Calculated properties

CCSD(T)//ωB97X-D3(BJ) gives gaseous SiBrI2 (name: bromodiiodosilyl radical) an adiabatic ionization energy of 7.31 eV.
r2SCAN-D4//ωB97X-D3(BJ) gives gaseous BN (name: boron mononitride) an adiabatic ionization energy of 11.27 eV.
B2GP-PLYP-D3(BJ)//ωB97X-D3(BJ) predicts that gaseous Cr(CO)2 (name: dicarbonylchromium) (remark: this method's mean absolute error is over its lab check's limit) has an adiabatic ionization energy of 5.18 eV.
ωB97M-V//ωB97X-D3(BJ) gives gaseous CF3C(O)CH2 (remark: not checked against measurements) an adiabatic ionization energy (the cation is rearranged) of 9.60 eV.
PBE0-D3(BJ)//ωB97X-D3(BJ) predicts that gaseous RuClBr2 (name: dibromochlororuthenium) (remark: not checked against measurements; a ground state's spin is unsure) has an adiabatic ionization energy of 9.17 eV.
ωB97M-V//ωB97X-D3(BJ) gives gaseous ICl2 (name: iodine dichloride) (remark: not checked against measurements) an adiabatic ionization energy of 8.90 eV, a vertical electron affinity of 3.61 eV, an adiabatic electron affinity of 4.48 eV and an anion vertical detachment energy of 4.68 eV.
CCSD(T)//ωB97X-D3(BJ) predicts that gaseous AsH2(NHtBu) (name: (tert-butylamino)arsine) (remark: not checked against measurements; the ion is at best metastable) has an adiabatic ionization energy of 7.98 eV.
ωB97M-V//ωB97X-D3(BJ) predicts that gaseous SO3 (name: sulfur trioxide) (remark: not checked against measurements) has an adiabatic ionization energy of 12.87 eV, a vertical electron affinity of 0.54 eV and an anion vertical detachment energy of 3.48 eV.